DFT results

* La$_{2}$PdCuGe$_{2}$ in P-6m2, #187: PBEsol DOS within ~0.4 eV of E$_{F}$ 0.693 states/eV per atom